Computed values

- Dy<sub>4</sub>CoCd in F-43m, No. 216: r²SCAN formation enthalpy -0.22 eV/atom
- ZrTa<sub>3</sub>Si<sub>2</sub> in Fmm2, No. 42: r²SCAN formation enthalpy -0.63 eV/atom
- Hg<sub>3</sub>PI<sub>3</sub> in Pm, No. 6: r2SCAN+rVV10 formation enthalpy -0.22 eV/atom
- C<sub>10</sub>H<sub>16</sub> in P-42<sub>1</sub>c, No. 114: r2SCAN+rVV10 formation enthalpy -0.15 eV/atom